DFT results

Formula; Space group; System; Theory; Remark; ⁸⁹Y isotropic hyperfine coupling constant [MHz]; Anisotropic ⁸⁹Y hyperfine parameter b (A∥ = a + 2b) [MHz]
cubic Y2O3; Ia-3; N on O's site next to a vacancy of Y, charge -3, spin 1/2, on the Y site with 6 O at a mean 2.28 Å, about C1 symmetry, nucleus: Y with 1 N at 2.23 Å and 5 O at 2.23 to 2.43 Å, 2.23 Å from the atom with the most spin; PBEsol on HSE06 geometries; the isotropic part lacks core polarization; 9.06; -0.54
ordered Hf0.5Zr0.5O2; Pc; N–Y complex (N_O–Y_Zr), polar orthorhombic phase, Hf and Zr in alternate (001) planes, charge +3, spin 1/2, on the O site with 1 Hf and 2 Zr at a mean 2.11 Å, about C1 symmetry, nucleus: Y with 7 O at 2.09 to 2.77 Å and 1 N at 2.35 Å, part of the defect, 2.35 Å from the atom with the most spin; PBEsol on HSE06 geometries; the isotropic part lacks core polarization; -3.05; -3.07
m-HfO2; -; F–Y complex (F_O–Y_Hf), charge -1, spin 1/2, on the O site with 3 Hf at a mean 2.08 Å, about C1 symmetry, nucleus: Y with 6 O at 2.15 to 2.33 Å and 1 F at 2.24 Å, part of the defect, 4.22 Å from the atom with the most spin; DD-PBE0 on HSE06 geometries; "hardly checked against measurements for such a metal; the isotropic part lacks core polarization"; 0.05; 0.02